{"compound": "MgNi4O8", "space_group": "R-3m", "system": "(01-15) surface, another cut", "method": "r2SCAN+U", "remark": "may be polar", "surface energy γ [J/m2]": 1.2}
{"compound": "Ba2CrTaO6", "space_group": "P63/mmc", "system": "(11-20) surface", "method": "r2SCAN+U", "remark": "may be polar", "surface energy γ [J/m2]": 2.2}
{"compound": "tetragonal Al4BeNa8Si7O24Cl2(121)", "space_group": "#81", "method": "r²SCAN", "remark": "perhaps lowered by a distortion", "surface energy γ [J/m2]": 1.2}
{"compound": "Cu2BS3", "space_group": "Cmc21", "system": "(100) surface", "method": "r²SCAN", "surface energy γ [J/m2]": 0.4}
{"compound": "Ti3V2Si3", "space_group": "P63/mcm", "system": "(0001) surface", "method": "r²SCAN", "surface energy γ [J/m2]": 2.3}
{"compound": "monoclinic Co4Fe5Ge(100)", "space_group": "#12", "method": "r²SCAN", "surface energy γ [J/m2]": 2.3}
{"compound": "Ca2Y2O5", "space_group": "Cmce", "system": "(010) surface", "method": "r²SCAN", "surface energy γ [J/m2]": 1.2}
{"compound": "rhombohedral Al7GaO12(3-2-12)", "space_group": "#148", "method": "r²SCAN", "surface energy γ [J/m2]": 1.9}
{"compound": "Ru2MnAl", "space_group": "Fm-3m", "system": "(100) surface", "method": "r²SCAN", "surface energy γ [J/m2]": 2.8}
{"compound": "orthorhombic HfY3N4(010)", "space_group": "#65", "method": "r²SCAN", "surface energy γ [J/m2]": 1.3}
{"compound": "orthorhombic LaGe(111)", "space_group": "#63", "method": "r²SCAN", "surface energy γ [J/m2]": 0.8}
{"compound": "rhombohedral Ga3Co6Mn6Ge(01-15)", "space_group": "#166", "method": "r²SCAN", "surface energy γ [J/m2]": 2.0}
{"compound": "orthorhombic Dy5Sb2(001)", "space_group": "#63", "method": "r2SCAN+rVV10", "surface energy γ [J/m2]": 1.2}
{"compound": "tetragonal CdCuAgGeSe4(110)", "space_group": "#82", "method": "r²SCAN", "remark": "perhaps lowered by a distortion", "surface energy γ [J/m2]": 0.5}
{"compound": "orthorhombic Ag2SrGeTe4(010)", "space_group": "#23", "method": "r²SCAN", "surface energy γ [J/m2]": 0.2}
{"compound": "Hf2CuSi2", "space_group": "P4/mbm", "system": "(301) surface", "method": "r²SCAN", "surface energy γ [J/m2]": 1.9}
{"compound": "AgBi3O6", "space_group": "P2/m", "system": "(10-1) surface", "method": "r²SCAN", "surface energy γ [J/m2]": 0.4}
{"compound": "GaAlN2", "space_group": "Pna21", "system": "(010) surface", "method": "r²SCAN", "surface energy γ [J/m2]": 2.2}
{"compound": "tetragonal Cr2ThSi2C(102)", "space_group": "#123", "method": "GGA-PBEsol", "surface energy γ [J/m2]": 2.2}
{"compound": "hexagonal Ga3Y5(0001)", "space_group": "#193", "method": "r²SCAN", "surface energy γ [J/m2]": 1.1}
{"compound": "orthorhombic Bi3PbNa4(010)", "space_group": "#51", "method": "r2SCAN+rVV10", "surface energy γ [J/m2]": 0.5}
{"compound": "orthorhombic Ni2BaSi2(001)", "space_group": "#63", "system": "no spin", "method": "r²SCAN", "surface energy γ [J/m2]": 0.8}
{"compound": "tetragonal LiGeBO4(100)", "space_group": "#82", "method": "r²SCAN", "surface energy γ [J/m2]": 1.7}
{"compound": "hexagonal Zn3Au2Ca(20-21)", "space_group": "#191", "method": "r²SCAN", "surface energy γ [J/m2]": 1.0}